Computed values

Q: What does evGW0@r2SCAN give for Ag₂HgGeS₃Te in Cm, monoclinic (+1.5% biaxial strain in the (001) plane) (remark: doubtful)?
A: The theoretical smallest direct gap is 0.697 eV.

Task: estimate the PBEsol result for B1 TaC (-1.5% biaxial strain in the (110) plane, other dimensions held) (remark: without LO-TO splitting).
Answer: highest zone-center phonon frequency 613 cm⁻¹

Q: What does r²SCAN give for HfNiSi2 in P4/nmm?
A: The resistivity from phonons at 300 K (in the basal plane) is 19.06 μΩ cm, the resistivity from phonons at 300 K (along c) is 34.96 μΩ cm, the electron-phonon coupling constant λ is 0.335 and the electrons' mean free path at 300 K is 6.537 nm.

Q: What does r²SCAN give for Pb₂MnO₃ in Immm, orthorhombic (remark: not the ground state)?
A: The lowest optical phonon at the zone centre (negative if imaginary) is -109.3 cm⁻¹.

Q: What does HSE06 give for BaMg₂In₂ in I4/mmm, tetragonal?
A: The formation energy is -0.37 eV per atom.

Task: estimate the r²SCAN result for Ta₂Nb₂AsBi₃ in Pmm2, orthorhombic.
Answer: density of states within about 0.2 eV of the Fermi level 0.256 states/eV per atom

Q: What does AM05 give for LiCuAl₂O₄ in R3̄m, rhombohedral (2 + 2 superlattice)?
A: The theoretical band gap is 1.92 eV.

Task: estimate the PBEsol result for B₂Al₂PSb₂As in C2, monoclinic (remark: without LO-TO splitting).
Answer: highest zone-center phonon frequency 606 cm⁻¹

Task: estimate the PBEsol result for FrCs₃Br₄ in Cmmm, orthorhombic (-0.75% biaxial strain in the (010) plane).
Answer: lowest optical phonon at the zone centre (negative if imaginary) 22.47 cm⁻¹, mean electronic relative permittivity 2.703 and long-wavelength refractive index (mean over directions) 1.644

Task: estimate the WC result for NbCo₄Al in F4̄3m, cubic (+0.75% uniaxial strain along [001]).
Answer: density of states within about 0.2 eV of the Fermi level 1.245 states/eV per atom

Task: estimate the SG4 result for Ca₈AgPd₃ in P422, tetragonal.
Answer: volume 27.5 Å³ per atom

Task: estimate the HSE06 result for Ca4N2BrI in R-3m.
Answer: mean electron effective mass 0.54 electron masses

Task: estimate the HSE06 result for ordered BaTeSe₀.₅S₀.₅ in P1, triclinic (+2.4% biaxial strain in the (001) plane).
Answer: theoretical smallest direct gap 1.585 eV, energy relative to the unstrained cell 6.148 meV/atom and mean in-plane stress, positive in tension 1.072 GPa

Q: What does PBEsol+DMFT give for Mn3PdAs in P-4m2?
A: The largest lasting moment of a d shell in the paramagnet is 3.588 μB and the largest instantaneous moment of a d shell is 3.736 μB.

Task: estimate the PBEsol result for BaB₂ZrS₃O₃ in P1, triclinic (remark: without LO-TO splitting).
Answer: highest zone-center phonon frequency 1227 cm⁻¹

Q: What does MN12-SX give for WC-type NbN (at 2.5 GPa)?
A: The density of states within about 0.2 eV of the Fermi level is 0.024 states/eV per atom.